First-principles data

r2SCAN+rVV10 gives cubic SrF2(110)/fcc Al(110) (remark: this method missed its lab check) a film-normal component of the film material's bulk static dielectric tensor of 6.49 and an optical permittivity ε_opt of the film material (bulk crystal, along the film normal) of 2.18.

r2SCAN+rVV10 predicts that P3221 SiO2(10-10) on Fm-3m Al(111) (remark: this method missed its lab check) has a film-normal component of the film material's bulk static dielectric tensor of 4.51 and an optical permittivity ε_opt of the film material (bulk crystal, along the film normal) of 2.43.

r2SCAN+rVV10 gives tetragonal ZrO2(101)/fcc Rh(111) (remark: this method missed its lab check) a film-normal component of the film material's bulk static dielectric tensor of 49.9 and an optical permittivity ε_opt of the film material (bulk crystal, along the film normal) of 5.11.

r2SCAN+rVV10 predicts that orthorhombic LaScO3(001)/cubic RuAl(110) (remark: this method missed its lab check) has a film-normal component of the film material's bulk static dielectric tensor of 29.9 and an optical permittivity ε_opt of the film material (bulk crystal, along the film normal) of 4.74.

r2SCAN+rVV10 gives cubic ZrO2(110) (distorted by relaxation)/hexagonal WC(11-20) (remark: this method missed its lab check) a film-normal component of the film material's bulk static dielectric tensor of 37.8 and an optical permittivity ε_opt of the film material (bulk crystal, along the film normal) of 5.33.

r2SCAN+rVV10 gives tetragonal LaOCl(001)/bcc W(100) (remark: this method missed its lab check) a film-normal component of the film material's bulk static dielectric tensor of 10.5 and an optical permittivity ε_opt of the film material (bulk crystal, along the film normal) of 3.95.

r2SCAN+rVV10 predicts that SiO2(100) [I-42d]/hexagonal Ti(0001) (remark: this method missed its lab check) has a film-normal component of the film material's bulk static dielectric tensor of 3.75 and an optical permittivity ε_opt of the film material (bulk crystal, along the film normal) of 2.20.

r2SCAN+rVV10 predicts that tetragonal ZrO2(001)/cubic ZrN(100) (remark: this method missed its lab check) has a film-normal component of the film material's bulk static dielectric tensor of 18.1 and an optical permittivity ε_opt of the film material (bulk crystal, along the film normal) of 4.73.

r2SCAN+rVV10 predicts that orthorhombic SrZrO3(010)/fcc Ag(100) (remark: this method missed its lab check) has a film-normal component of the film material's bulk static dielectric tensor of 36.0 and an optical permittivity ε_opt of the film material (bulk crystal, along the film normal) of 4.25.

r2SCAN+rVV10 predicts that Fm-3m CaF2(111) on Im-3m Fe(111) (remark: this method missed its lab check) has a film-normal component of the film material's bulk static dielectric tensor of 7.05 and an optical permittivity ε_opt of the film material (bulk crystal, along the film normal) of 2.20.

r2SCAN+rVV10 gives perovskite YScO3(001)/bcc Ta(110) (remark: this method missed its lab check) a film-normal component of the film material's bulk static dielectric tensor of 23.9 and an optical permittivity ε_opt of the film material (bulk crystal, along the film normal) of 4.44.

r2SCAN+rVV10 predicts that tetragonal MgF2(110)/δ-NbN(100) (remark: this method missed its lab check) has a film-normal component of the film material's bulk static dielectric tensor of 5.29 and an optical permittivity ε_opt of the film material (bulk crystal, along the film normal) of 1.96.

r2SCAN+rVV10 gives Fm-3m BaF2(111) on monolayer MoS2 (remark: this method missed its lab check) a film-normal component of the film material's bulk static dielectric tensor of 7.33 and an optical permittivity ε_opt of the film material (bulk crystal, along the film normal) of 2.30.

r2SCAN+rVV10 predicts that rock-salt MgO(100)/cubic FeCo(110) (remark: this method missed its lab check) has a film-normal component of the film material's bulk static dielectric tensor of 9.38 and an optical permittivity ε_opt of the film material (bulk crystal, along the film normal) of 3.01.

r2SCAN+rVV10 predicts that zircon-type HfSiO4(110)/cubic RuAl(100) (remark: this method missed its lab check) has a film-normal component of the film material's bulk static dielectric tensor of 11.4 and an optical permittivity ε_opt of the film material (bulk crystal, along the film normal) of 3.66.

r2SCAN+rVV10 predicts that P-3m1 Mg(OH)2(0001) on Fm-3m TiN(100) (remark: this method missed its lab check) has a film-normal component of the film material's bulk static dielectric tensor of 4.10 and an optical permittivity ε_opt of the film material (bulk crystal, along the film normal) of 2.56.